Computed values

1. TiScMg in P4/nmm, tetragonal: MACE-MPA-0 (machine-learned potential) (remark: without LO-TO splitting) highest Γ-point phonon frequency 221 cm^-1